Computed values

| formula | symmetry | system | method | remark | result |
|---|---|---|---|---|---|
| bare (110) face of RuAl | - | Hf atom (in Cl3Hf; bonded to 3 Cl, and to 2 Ru and Al of the surface) of reacted HfCl4 (split into Cl3Hf (on Al and Ru) and Cl (on Al and Ru)), areal coverage of 1.00 per square nanometer | r2SCAN+rVV10 | other products may be lower | shortest Hf-Cl bond distance 2.33 Å; maximum bond distance r_max(Hf–Cl) 2.42 Å; shortest adsorbate–surface Hf–Ru distance 2.51 Å; max. Hf-Ru bond length (adsorbate-substrate) 3.11 Å; Hf–Al bond length to the surface 3.07 Å; vertical position with respect to the top non-H surface atom prior to adsorption 2.3 Å |
| single Cu adatom on the Cu_0.75Ru_0.25 surface alloy on Cu(100) (alloyed in the top layer only) | - | - | transition-state theory on PBEsol | not checked against measurements; the added element's arrangement is assumed; the prefactor is assumed, and may be tenfold off | exchange rate per path with a surface atom at 25 °C 0.067 s⁻¹; exchange rate per path with a surface atom at 100 °C 38 s⁻¹; exchange rate per path with a surface atom at 250 °C 53000 s⁻¹; exchange rate per path with a surface atom at 400 °C 2.9e+06 s⁻¹ |
| interstitial O in a stack of amorphous HfO2 between Ti3AlC(001) electrodes | - | 4.0 Å inside the electrode from interface 1, 7.2×10¹³ per cm² | LAK | one site in one model | Bader effective charge of the O atom (negative = electrons gained) -1.61 e |
| hydroxylated α-cristobalite SiO2(101) (single silanols, 4.9 OH/nm²) | - | N atom (in C7H19HfN2O; bonded to 2 C and Hf; one of 2 alike) of the adsorbed product of the step O-Hf(NEtMe)3* + MeOH → O-Hf(NEtMe)2(OMe)* + HNEtMe (earlier: Hf(NEtMe)4 binds at O-H and loses NEtMe as HNEtMe), areal coverage of 0.61 per square nanometer | r2SCAN ΔSCF on r2SCAN+rVV10 geometries | not checked against measurements; the product may have lower forms | nitrogen 1s core-level shift (CLS) from the N site with 2 C and one Hf as nearest neighbours in an isolated Hf(NEtMe)4 molecule -0.14 eV; N 1s binding energy shift excluding final-state screening, with respect to N bonded to 2 C and Hf in gas-phase TEMAHf 0.30 eV; final-state contribution to the N 1s core-level shift relative to N bonded to 2 C and Hf in gas-phase Hf(NEtMe)4 -0.44 eV |
| F_O defect in a-In-Ga-Zn-O with a cation ratio of In:Ga:Zn = 1:3:2 | - | Fermi level at the CB minimum, reservoirs ½F2 and ½O2 | HSE06 (relaxed in HSE06) | a learned potential made the glass; not checked against measurements; some of its traps are shallow in r2SCAN, and may ionise in a larger cell | SD of E_form over sites (charge state -1) 0.47 eV |
| gas-phase dissociative electron attachment e⁻ + Ir(Me-amd)(C2H4) → Ir(Me-amd)⁻ (rearranged) + C2H4 | - | Me-amd: N,N'-dimethylacetamidinato | PBE0-D3(BJ)//ωB97X-D3(BJ) | not checked against measurements; includes a large, rough spin-orbit shift | thermodynamic threshold energy at 0 K 1.94 eV |
| surface step MoBr4* + H* ⟶ MoBr3* + HBr* on tetragonal MoSi2(112) terminated by Si | - | - | rev-vdW-DF2 | this method puts whole depositions too far uphill | surface reaction energy ΔE, each adsorbate in its own cell -0.25 eV |
| the reaction TiCpCl3(g) + 12 Al(CH3)2Cl(g) + 5 H2(g) → Al3Ti(s) + 6 Al(CH3)Cl2(g) + 3 AlCl(g) + 23 CH3(g) | - | - | ωB97M(2) with measured sublimation enthalpies and rev-vdW-DF2's formation energy of the solid | the same calculation in ωB97M-V missed its lab check | enthalpy of reaction at 298 K 42.97 eV |
| Si(001)-(2×1) with SB steps having rebonded edges and Cl passivation away from the reaction site | - | reaction Cl* + H* → HCl(g) (recombinative desorption) at two neighbouring rebonded atoms at a step's foot (Si-Cl and Ge-H), cell cross-section 4.73 nm² parallel to the surface | HSE06-D3(BJ)//r2SCAN+rVV10 | r2SCAN+rVV10 missed its lab check on barriers; the saddle may be that of another motion | E_act 2.35 eV; energy barrier of the reverse surface reaction, from adsorbed products 0.06 eV; energetic span of the reaction path, desorption included (largest rise from any state to a later one) 2.82 eV |
| InGaZnO4 in the amorphous phase | - | Ga atom (with a share of the trapped electrons; neighbours O at 1.90, 1.95 and 2.03 Å; nearest metal Zn at 2.57 Å; 1.79 Å from the defect) at an O vacancy holding one H (charge -1; as H on metal; the missing O was bonded to 2 Ga and 1 Zn; nearest metals Zn at 1.6 Å, Ga at 1.8 Å, Ga at 1.9 Å, Zn at 3.2 Å and In at 3.3 Å) | r2SCAN ΔSCF | not checked against measurements; a learned potential made the glass; it may ionize in a larger cell; metals trap two of the electrons, and in HSE06 such forms are almost never as stable as charge +1; without the cell's charged background, about 0.2 eV higher per unit of positive charge | Ga 2p core-level shift (CLS) from the mean Ga binding energy in the pristine film -0.56 eV |
| BaRh2B2 | I4/mmm, tetragonal | crystal structure from r2SCAN | LAK | - | resistivity–mean free path product for transport along a, constant-λ approximation 23.3 ×10⁻¹⁶ Ω m²; ρ₀λ product along c (constant mean free path approximation) 48.0 ×10⁻¹⁶ Ω m²; resistivity times electron mean free path (same λ for all states, from the directional mean of the conductivity) 28.1 ×10⁻¹⁶ Ω m² |
| hydroxylated monoclinic HfO2 (-111) facet with 2.3 terminal OH and 2.3 μ-OH groups per nm² | - | C atom (in C3H9Si; bonded to 3 H and Si; one of 3 alike) of the adsorbed product of the step O-H* + SiMe3Cl → O-SiMe3* + HCl, areal coverage of 0.76 per square nanometer | HSE06 ΔSCF on r2SCAN+rVV10 geometries | not checked against measurements; the product may have lower forms | ΔE_B(C 1s) relative to C bound to one Si and 3 H in gaseous (CH3)3SiCl -1.05 eV |
| interstitial O near the interface of amorphous SiO2 on amorphous InGaZnO4 (model 2) | - | 1.1 Å into the amorphous InGaZnO4 from interface 2, bonded to 2 In + 1 Zn at charge +2, bonded to 2 In + 1 Zn at charge -2 | TASK | one site in one model; the glass itself may hold the carrier; the defect moves or rebonds away from this site; the same calculation in HSE06 missed its lab check | (+1/0) charge transition level above the VBM of amorphous InGaZnO4 0.14 eV |
| Mo(C6H6)(CO)3(a) → Mo(CO)3(a) + C6H6(a) on the molybdenum (110) surface | - | - | RPBE//rev-vdW-DF2 | it probably has a faster way to split; only an estimate, as no saddle converged | activation energy from the adsorbed reactant 1.12 eV; E_a,app (from the gas-phase reactant) -1.55 eV |
| gas-phase reaction Si(CH3)3(NHSi(CH3)3) + Si(NH2)4 → Si(CH3)3(NHSi(NH2)3) + Si(CH3)3(NH2) | - | second reactant: a molecular model of an amino group; surface modeled: silicon nitride | ωB97X-D3(BJ) | - | d(Si–N) of the new bond in the first product 1.74 Å; Mayer bond order of the new Si-N bond in the first product 1.07; reaction-centre Si charge in the first product by Hirshfeld partitioning 0.42 e; length of the newly formed H–N bond in the second product 1.01 Å; MBO(H–N) for the new bond in the second product 0.95 |
| transition state of the gas-phase oxidative addition Ir(acac)(CO)2 + SiH2Cl2 → Ir(SiH2Cl)(acac)Cl(CO)2 | - | singlet path; acac: acetylacetonate | ωB97X-D3(BJ) | - | Si-Cl distance (breaking bond) 2.30 Å; Mayer bond order of the breaking Si–Cl bond 0.76; length of the developing iridium–silicon bond 2.43 Å; Mayer bond order of the developing iridium–silicon bond 0.72; length of the developing iridium–chlorine bond 2.71 Å; Mayer bond order of the developing iridium–chlorine bond 0.25 |
| L12 VRh3 | - | Fuchs–Sondheimer p = 0, no grain-boundary scattering, averaged over orientations | PBEsol + a Boltzmann size-effect model | not checked against measurements; its bulk resistivity comes from a calculation that missed its lab check | resistivity at 295 K for a film thickness of 5 nm 19.0 μΩ cm; resistivity at 295 K for a film thickness of 10 nm 14.7 μΩ cm; resistivity at 295 K for a film thickness of 20 nm 12.4 μΩ cm; resistivity at 295 K for a film thickness of 50 nm 11.0 μΩ cm |
| nitrided 4H-SiC/SiO2 stack with (0001) and (000-1) interfaces | - | O atom (bonded to 2 Si at 1.62 to 1.63 Å with an angle of 150°; 4.6 Å into the amorphous SiO2 from the interface at the Si face (0001) of 4H-SiC) in a stack | HSE06 ΔSCF | atoms' shifts narrowly missed their lab check; one small model of the interface | E_B − ⟨E_B⟩ for O 1s (average taken inside the amorphous SiO2) 0.17 eV |
| C14 HfAl2 | - | crystal structure from r2SCAN | HSE06 hybrid DFT | - | resistivity–mean free path product for transport along a, constant-λ approximation 42.0 ×10⁻¹⁶ Ω m²; ρ₀λ product along c (constant mean free path approximation) 38.5 ×10⁻¹⁶ Ω m²; resistivity times electron mean free path (same λ for all states, from the directional mean of the conductivity) 40.7 ×10⁻¹⁶ Ω m² |
| Mo2N (fcc metal with ordered N in half of its octahedral holes)(001) / bcc W(110) junction | - | layers listed bottom to top, 3:8 commensurate supercell, up to 2.7% strain, close-packed directions misaligned by 8° between successive crystals | DFT (PBEsol) | the same calculation in r2SCAN missed its lab check; an idealized interface | interfacial work of adhesion between the Mo2N underlayer and the W overlayer 4.16 J m⁻² |
| the gas-phase dissociation Al(iPr)3 → Al(iPr)2 + iPr | - | - | ωB97M-V//ωB97X-D3(BJ) | not checked against measurements | 0 K bond dissociation energy 3.10 eV |
| CaRh2Ge2 | I4/mmm, tetragonal | crystal structure from r2SCAN | PBEsol + Boltzmann transport with a constant relaxation time | the same calculation in r2SCAN missed its lab check on Hall coefficients for a constant mean free path; the mean Hall coefficient's sign depends on the scattering that is assumed | weak-field ordinary Hall coefficient at 295 K with the magnetic field along the a axis 3.99 ×10⁻¹⁰ m³/C; ordinary Hall coefficient R_0 in the low-field limit (T = 295 K, H ∥ c, negative for electrons) -0.978 ×10⁻¹⁰ m³/C; 295 K ordinary Hall coeff. (low field, avg. over directions, − for electrons, + for holes) 2.33 ×10⁻¹⁰ m³/C |
| clean Ru(0001) | - | reaction HfCpCl3 → C5H4Cl3Hf* + H* (by C-H scission; HfCpCl3 = trichloro(cyclopentadienyl)hafnium) at a full inhibitor layer of butanethiol (bound by BuSH → C4H9S* + ½ H2; 5.7 per nm²), less one molecule per cell,, cell footprint 1.57 nm² | r2SCAN+rVV10 | not checked against measurements | reaction energy to the adsorbed products, relative to the separated reactants 0.24 eV |
| an isolated pair of neutral Al and Cu atoms | - | lowest electronic state found | scalar-relativistic r2SCAN | - | energy of the next electron configuration found above the lowest at 1.8 Å separation 0.60 eV; energy of the next electron configuration found above the lowest at 2 Å separation 0.84 eV |
| an isolated pair of neutral Sc and Ga atoms | - | lowest electronic state found, relative to the separate atoms | scalar-relativistic PBE0 | not checked against measurements | energy relative to the separated atoms at R = 1.1 Å 63.59 eV; energy relative to the separated atoms at R = 1.2 Å 41.51 eV; energy relative to the separated atoms at R = 1.3 Å 27.30 eV; energy relative to the separated atoms at R = 1.4 Å 18.13 eV; energy relative to the separated atoms at R = 1.5 Å 12.13 eV; energy relative to the separated atoms at R = 1.6 Å 8.154 eV |
| an isolated pair of neutral Cu and Ga atoms | - | lowest electronic state found, head-on collision, by centre-of-mass energy | scalar-relativistic r2SCAN | not checked against measurements | r_min at 1 eV 1.702 Å; r_min at 3 eV 1.613 Å; r_min at 10 eV 1.441 Å; r_min at 30 eV 1.231 Å; r_min at 100 eV 0.994 Å; r_min at 300 eV 0.778 Å |
| bimolecular gas-phase addition step CH3OH + RuO4 → RuO2(OHCH2O)(OH) | - | - | transition-state theory with Eckart tunneling on ωB97M-V//ωB97X-D3(BJ) | not checked against measurements; spin-contaminated; may be far slower at low pressure | log10 k at 100 °C (high-pressure limit, k in cm³ molecule⁻¹ s⁻¹) -22.6; log10 k at 200 °C (high-pressure limit, k in cm³ molecule⁻¹ s⁻¹) -20.6; log10 k at 300 °C (high-pressure limit, k in cm³ molecule⁻¹ s⁻¹) -19.2; log10 k at 400 °C (high-pressure limit, k in cm³ molecule⁻¹ s⁻¹) -18.2 |
| polar orthorhombic (Pca21) Hf0.5Zr0.5O2 with Al on 12.5% of the cation sites, Ce on 6.25% of the cation sites and compensating vacancies on 3.12% of the O sites | - | stress-free, one quasi-random Hf13Zr13Al4Ce2O62 cell | r2SCAN meta-GGA | not checked against measurements; the polar phase is strongly distorted | ε_∞ (mean) 4.80 |
| shorted MIM structure with TiC(001) plates and a (001)-oriented P4mm KNbO3 insulator | - | 17 cation planes thick, ending in NbO2, rock-salt TiC strained to fit the film, abrupt single-domain model | RPBE on r2SCAN+rVV10 geometries | the same calculation in r2SCAN+rVV10 missed its lab check; the electrode is strained by up to 8.1%; sensitive to the k-mesh; carriers spilled into the film in r2SCAN+rVV10, so barriers and fields reflect a pinned band edge, not the interface; includes any change in the interface's bonding | switching-induced shift of the electron injection barrier (P away from minus toward the electrode) 0.31 eV |
| amorphous 4:1:1 indium-gallium-zinc oxide | - | O atom (bonded to 4 In; 3.38 Å from the defect) at an O vacancy (charge +2; the missing O was bonded to 3 In and 1 Ga; nearest metals In at 2.2 Å, In at 2.4 Å, Ga at 2.6 Å, In at 2.8 Å and In at 3.8 Å) | r2SCAN meta-GGA | not checked against measurements; a learned potential made the glass; without the cell's charged background, about 0.2 eV higher per unit of positive charge; with the core hole its sign may differ | initial-state ΔBE(O 1s) vs. the O mean in the defect-free film 0.23 eV; initial-state O 1s core-level binding energy shift relative to the same atom in the defect-free structure 0.20 eV |
| IrCl3* → IrCl2* + Cl* on Ir(111) | - | - | harmonic transition-state theory on optB88-vdW//rev-vdW-DF2 | the same calculation in rev-vdW-DF2 missed its lab check on barriers; it probably has a faster way to split | log10(k_1/s⁻¹), forward step, T = 200 °C 9.0; log10(k_1/s⁻¹), forward step, T = 300 °C 9.7; log10(k_1/s⁻¹), forward step, T = 400 °C 10.2; log10 of the reaction probability per gas-surface collision at 300 °C 0.0 |
| gas-phase reaction Bi(OEt)3 + NH3 → Bi(NH2)(OEt)2 + EtOH | - | - | r2SCAN-D4//PBE0-D3(BJ) | not checked against measurements; the saddle lies below the separated products; the barrier from the reactants' complex may be much higher | one-step barrier height in enthalpy at 298 K with respect to the free reactants 20.0 kJ mol⁻¹ |